Calculated properties

transition-state theory on HSE06-D3(BJ)//r2SCAN+rVV10 predicts that MoCl5 adsorbed on a full inhibitor layer of octylphosphonic acid (bound by OctPO3H2 + OH* → PC8H18O3* + H2O; 4.1 per nm²) on amorphous SiO2 surface with an OH density of 4.1 nm⁻² (cell footprint 1.45 nm², gas pressure set to 10 Pa) (remark: not checked against measurements; one patch of a glass that a learned potential made; the slab has a lower form; with estimated vibrations) has a log10 θeq of the intact molecule at 400 °C, neglecting reactions of -8.7.
transition-state theory on optB88-vdW//r2SCAN+rVV10 gives the reaction Ru(PhEt)(Et-chd·H)* + H2 → RuH(PhEt)* + Et-chd·H2 on hydroxylated monoclinic ZrO2(-111), with 4.5 bridging OH per nm², carrying the product of O-H* + Ru(PhEt)(Et-chd) → O-Ru(PhEt)(Et-chd·H)* (1.33 nm² cell, gas at 10 Pa) (remark: not checked against measurements; a lower path may exist; its electronic state is in doubt; the saddle may be that of another motion; with estimated vibrations) a log10(r_net / s⁻¹) per site at 150 °C, competing reactions neglected of -9.8, a log10(r_net / s⁻¹) per site at 250 °C, competing reactions neglected of -7.0, a log10(r_net / s⁻¹) per site at 350 °C, competing reactions neglected of -5.1 and a log10(r_net / s⁻¹) per site at 450 °C, competing reactions neglected of -3.6.
r2SCAN+rVV10 gives H2O adsorbed on a full inhibitor layer of butanethiol (bound by BuSH → C4H9S* + ½ H2; 6.1 per nm²) on bare W(110) (1.48 nm² cell) (remark: includes a rearrangement of the surface) a μ_cell(after adsorption) − μ_cell(before adsorption), positive for the positive end outward of -0.13 e Å, an adsorption-induced work function change of 0.17 eV, a zero-point energy correction to the adsorption energy of 0.09 eV and an entropy of adsorption in the harmonic approximation at 250 °C and 1 bar of -147 J/(mol K).
transition-state theory on optB88-vdW//r2SCAN+rVV10 gives tetrakis(dimethylamido)hafnium adsorbed on a full inhibitor layer of 1-octanethiol (bound by OctSH → C8H17S* + ½ H2; 5.7 per nm²) on bare Ru(0001) (1.57 nm² cell) (remark: not checked against measurements; with estimated vibrations) a log10 of the first-order rate constant for molecular desorption in s⁻¹ at 150 °C of 12.0.
r2SCAN+rVV10 gives the reaction O-[C3H9Si]* + LaCp3 → O-La(C5H5)2* + [C3H9Si]C5H5 (LaCp3 = tris(cyclopentadienyl)lanthanum) at a full inhibitor layer of (dimethylamino)trimethylsilane (bound by SiMe3(NMe2) + H* → SiC3H9* + C2H7N; 2.5 per nm²) on amorphous HfO2 surface with an OH density of 6.7 nm⁻² (in-plane cell area 1.19 nm²) (remark: one patch of a glass that a learned potential made) a Bader atomic charge of the O atom taking part in the reaction, at the transition state of -1.37 e, a Bader atomic charge of the Si atom taking part in the reaction, at the transition state of 2.85 e, a Bader atomic charge of the La atom taking part in the reaction, at the transition state of 1.91 e and a Bader atomic charge of the C atom taking part in the reaction, at the transition state of -0.49 e.
transition-state theory on HSE06-D3(BJ)//r2SCAN+rVV10 predicts that the reaction [C4H9S]* + MoO2Cl2 → Cl* + [C4H9S]MoO2Cl at a full inhibitor layer of butanethiol (bound by BuSH + OH* → C4H9S* + H2O; 5.7 per nm²), less one molecule per cell, on wurtzite-type CoO(0001) surface with a bridging OH coverage of 5.7 nm⁻² (model of the native oxide of Co) (cell footprint 1.40 nm², gas pressure set to 10 Pa) (remark: not checked against measurements; from a constrained structure, not a true saddle; its electronic state is in doubt; other bonds change too; the separated products may be too high; the top may be a constrained point on the way into the layer; with estimated vibrations) has a log10(r_net / s⁻¹) per site at 250 °C, competing reactions neglected of -6.1, a log10(r_net / s⁻¹) per site at 400 °C, competing reactions neglected of -4.8 and a log10(r_net / s⁻¹) per site at 550 °C, competing reactions neglected of -4.0.
optB88-vdW//r2SCAN+rVV10 predicts that H2 adsorbed on a full inhibitor layer of butyl(dimethylamino)dimethylsilane (bound by SiMe2(nBu)(NMe2) → SiC8H20N* + ½ H2; 1.3 per nm²) on clean Cu(111) (in-plane cell area 1.48 nm²) (remark: r2SCAN+rVV10 missed its lab check on layers' densities and losses) has a non-dissociative adsorption energy (negative if bound) of -0.12 eV.
transition-state theory on rev-vdW-DF2//r2SCAN+rVV10 gives the reaction Hf(MeCp)2Me2 → C14H19Hf* + H* (by C-H scission, on the surface's metal atoms; Hf(MeCp)2Me2 = dimethylbis(methylcyclopentadienyl)hafnium) on clean TiN(100) surface (cell footprint 1.78 nm², gas pressure set to 10 Pa) (remark: this method missed its lab check on sticking probabilities; assumes that the H is carried off; other bonds change too) a log10(r_net / s⁻¹) per site at 150 °C, competing reactions neglected of -7.3, a log10(r_net / s⁻¹) per site at 250 °C, competing reactions neglected of -6.3, a log10(r_net / s⁻¹) per site at 350 °C, competing reactions neglected of -5.6 and a log10(r_net / s⁻¹) per site at 450 °C, competing reactions neglected of -5.0.
rev-vdW-DF2//r2SCAN+rVV10 predicts that tetrakis(dimethylamido)hafnium adsorbed on a full inhibitor layer of pinacolborane (bound by HBpin + H* → BC6H12O2* + H2; 1.7 per nm²), less one molecule per cell, on amorphous Si3N4 with 4.3 NH2 and 4.3 NH per 100 Å² of surface (in-plane cell area 1.16 nm²) (remark: not checked against measurements; crowded by its periodic images; one patch of a glass that a learned potential made; the slab has a lower form) has a non-dissociative adsorption energy (negative if bound) of -0.98 eV.
rev-vdW-DF2//r2SCAN+rVV10 predicts that the reaction MoCl5 → MoCl4* + Cl* at a full inhibitor layer of 3-hexyne (bound by hexyne → C6H9* + ½ H2; 3.2 per nm²) on uncovered cubic TaN(100) in a distorted form (in-plane cell area 1.54 nm²) (remark: not checked against measurements; its electronic state is in doubt; the ideal slab's distortion is peculiar to this cell; the inhibitors move aside, over an unknown barrier) has a ΔEr for forming the adsorbed products from the non-interacting reactants of 0.45 eV.
r2SCAN+rVV10 predicts that tetrakis(dimethylamido)molybdenum adsorbed on a full inhibitor layer of acetic acid (bound by AcOH + OH* → C2H3O2* + H2O; 5.4 per nm²), less one molecule per cell, on amorphous Al2O3 surface with an OH density of 7.2 nm⁻² (in-plane cell area 1.11 nm²) (remark: a state may have taken a lower form of the layer; one patch of a glass that a learned potential made; the reference layer relaxed to a lower form; the slab has a lower form) has a nearest molecule-to-inhibitor H-H distance of 2.04 Å, a z(Mo, precursor) − z(top heavy atom, undisturbed layer) of 1.2 Å and a Bader net charge of the adsorbate of 0.03 e.
transition-state theory on optB88-vdW//r2SCAN+rVV10 predicts that the reaction Ru(EtCp)2 → C14H17Ru* + H* (by C-H scission; Ru(EtCp)2 = bis(ethylcyclopentadienyl)ruthenium) at a full inhibitor layer of butanethiol (bound by BuSH → C4H9S* + H*; 2.5 per nm²), less one molecule per cell, on clean TiC(100) surface (cell footprint 1.21 nm², gas pressure set to 10 Pa) (remark: not checked against measurements; an unconfirmed saddle; with estimated vibrations) has an Arrhenius activation energy of the surface reaction starting from the adsorbed state at 250 °C of 2.06 eV, a base-10 logarithm of the unimolecular rate constant from the adsorbed state in s⁻¹ at 250 °C of -6.7, a log10 of the reverse rate constant in s⁻¹ at 250 °C of 3.5 and a base-10 logarithm of the per-site forward rate in s⁻¹ at 250 °C, assuming no reverse reaction of -8.4.